| Compound | Case | Method | Remark | Formation energy at the most stable site (charge +2) [eV] | Formation energy at the most stable site (charge 0) [eV] |
|---|---|---|---|---|---|
| O-vacancy defect in low-density a-InGaZnO₄ (4.75 g cm⁻³) | 168-atom model no. 3, EF = E_CBM, chemical potential from ½O₂ | HSE06 (relaxed in HSE06) | a learned potential made the glass; not checked against measurements | 2.69 | 2.29 |